Simulation summary

TiPdSi2 [Pmc21] by PBE => formation energy -0.49 eV per atom
W2ZrS6 [P3m1], -1% biaxial strain in the (0001) plane by PBE+D3(BJ) => strain normal to the (0001) plane 0.370 %
Li2PbSn [P4/mmm], uniaxial ε_[110] = +3%, ε⊥ = 0 by vdW-DF-cx (remark: doubtful: the k-mesh, or the interpolation on it, may be too coarse) => density of states within about 0.2 eV of the Fermi level 0.393 states/eV per atom, mean Fermi velocity 9.986 10⁵ m/s
AlTaO4 [I-4m2], -3% biaxial strain in (001), no Poisson relaxation by PBE => static dielectric constant 14.1